Calculated properties

Crystal	Symmetry	Theory	Result
NbWSi4	C2/m	r²SCAN	L* value 76; CIELAB a* (+ red, − green) -5; b* value 0.00; CIE 1976 a,b chroma 5
Zr5Ni4P4	I4/m	r²SCAN	C11 293 GPa; C12 109 GPa; C13 122 GPa; C33 292 GPa; C44 113 GPa; C66 96.3 GPa